Computed values

We ran r2SCAN+U+rVV10 on Cs2Hg2NiBr8 [P-1, #2] and found that its largest sphere-integrated spin magnetic moment is 1.65 Bohr magnetons. When VNiRhPt [I-4m2] is calculated with DFT-r2SCAN, the largest sphere-integrated spin magnetic moment is 0.55 Bohr magnetons. When CoIr2Pd [R-3m, #166] is calculated with DFT-r2SCAN, the largest sphere-integrated spin magnetic moment is 2.12 Bohr magnetons. When Tl2MgU2Se6 [C2/m] is calculated with r2SCAN+rVV10, the largest sphere-integrated spin magnetic moment is 2.03 Bohr magnetons. When α-NaCuPO4 is calculated with r2SCAN+U, the largest sphere-integrated spin magnetic moment is 0.73 Bohr magnetons, the average spin splitting within 1 eV below the valence band maximum is 0.013 eV, the average spin splitting within 1 eV above the conduction band minimum is 0.004 eV and the E(best non-AM order) − E(best AM order) is 1.9 meV per magnetic atom. When SrBeUN3 [P21/m, #11] is calculated with DFT-r2SCAN, the largest sphere-integrated spin magnetic moment is 0.90 Bohr magnetons. We ran DFT-r2SCAN on GdNiSb2 [P4/nmm, #129] and found that its largest sphere-integrated spin magnetic moment is 7.10 Bohr magnetons. We ran DFT-r2SCAN on Rb3AgPd2F9 [P-3m1, #164] and found that its largest sphere-integrated spin magnetic moment is 1.06 Bohr magnetons.